Calculated properties

crystal & space group & case & method & remark & result \\
\hline
AlSc3N4 & Cmmm, no. 65 & +1.6% biaxial strain in the (001) plane & PET-OMAD-S (machine-learned potential) & - & ΔE vs. the undeformed cell 7.851 meV atom⁻¹; average of the two in-plane principal stresses (tension taken as positive) 7.333 GPa \\
TiSrGeO5 & P21/c, no. 14 & +1.2% biaxial strain in the (001) plane & DFT-PBEsol & - & ΔE vs. the undeformed cell 2.415 meV atom⁻¹; average of the two in-plane principal stresses (tension taken as positive) 2.500 GPa \\
Sn2NiCu5 & Amm2, no. 38 & -1% biaxial strain in the (010) plane & DFT-PBEsol & doubtful & ΔE vs. the undeformed cell 1.231 meV atom⁻¹ \\
Ga5InN6 & P3m1, no. 156 & +3% biaxial strain in the (0001) plane, other dimensions held & GFN1-xTB (tight binding) & - & ΔE vs. the undeformed cell 15.78 meV atom⁻¹; average of the two in-plane principal stresses (tension taken as positive) 5.795 GPa \\
NbZr2N3 & P-3m1, no. 164 & -2% biaxial strain in the (0001) plane & PET-MAD-S 1.6 (machine-learned potential) & - & ΔE vs. the undeformed cell 8.444 meV atom⁻¹; average of the two in-plane principal stresses (tension taken as positive) -5.525 GPa \\
MgInAlO4 & Imma & -1.5% biaxial strain in the (001) plane & MACE-MPA-0 (machine-learned potential) & - & ΔE vs. the undeformed cell 3.521 meV atom⁻¹; average of the two in-plane principal stresses (tension taken as positive) -3.313 GPa \\
Sc3In2N5 & R-3m & -1.6% biaxial strain in the (0001) plane & CHGNet 0.3.0 (machine-learned potential) & - & ΔE vs. the undeformed cell 4.897 meV atom⁻¹; average of the two in-plane principal stresses (tension taken as positive) -4.149 GPa \\
BiTi2LaO6 & R32, no. 155 & +0.8% biaxial strain in the (0001) plane & SevenNet-l3i5 (machine-learned potential) & - & ΔE vs. the undeformed cell 1.086 meV atom⁻¹; average of the two in-plane principal stresses (tension taken as positive) 1.740 GPa \\
HfNb2N3 & I4/mmm & +0.5% biaxial strain in the (110) plane & MACE-MPA-0 (machine-learned potential) & - & ΔE vs. the undeformed cell 1.073 meV atom⁻¹; average of the two in-plane principal stresses (tension taken as positive) 2.979 GPa \\
TaRbCs2O8 & I-42m, no. 121 & +1% biaxial strain in the (001) plane & DFT (LDA) & - & ΔE vs. the undeformed cell 0.966 meV atom⁻¹; average of the two in-plane principal stresses (tension taken as positive) 0.907 GPa \\
Sr2TiNbO6 & P4/mmm & +2.4% uniaxial strain along [001] & PET-MAD-S 1.6 (machine-learned potential) & - & ΔE vs. the undeformed cell 5.950 meV atom⁻¹; applied uniaxial stress (σ > 0 for tension) 6.168 GPa \\
HfSiO4 & F-43m, no. 216 & -2.4% biaxial strain in the (001) plane & SevenNet-l3i5 (machine-learned potential) & - & ΔE vs. the undeformed cell 6.395 meV atom⁻¹; average of the two in-plane principal stresses (tension taken as positive) -1.814 GPa \\
α-GaLiO2 & R-3m, no. 166 & -1.5% uniaxial strain along [0001] & PBE+D3(BJ) & - & ΔE vs. the undeformed cell 1.295 meV atom⁻¹; applied uniaxial stress (σ > 0 for tension) -3.097 GPa \\
GeZrO4 & P21/m & -1% uniaxial strain along [010] & DFT-PBE & - & ΔE vs. the undeformed cell 0.725 meV atom⁻¹; applied uniaxial stress (σ > 0 for tension) -1.671 GPa \\
SnZnO3 & C2/m, no. 12 & +1.5% shear strain between [100] and [010] & DFT-PBE & - & ΔE vs. the undeformed cell 0.569 meV atom⁻¹; shear stress component 0.950 GPa \\
MgGeO3 & Cm, no. 8 & +1.5% shear strain between [010] and [100] & rigid-ion Morse (force field) & - & ΔE vs. the undeformed cell 0.544 meV atom⁻¹; shear stress component 1.065 GPa \\